DFT results

We ran LAK on r2SCAN geometries on an O atom (bonded to 2 Ga and 2 Zn; 2.91 Å from the defect) at an O vacancy holding two H (charge +2; as one H on metal and a hydroxyl; the missing O was bonded to 3 In and 1 Ga; nearest metals Ga at 1.8 Å, In at 2.3 Å, In at 2.5 Å, In at 2.5 Å and Ga at 3.6 Å) in amorphous multicomponent oxide with In, Ga and Zn cations in a mole ratio of 2:1:2 (remark: such values missed their lab check; a learned potential made the glass) and found that its ¹⁷O C_Q is 4.12 MHz.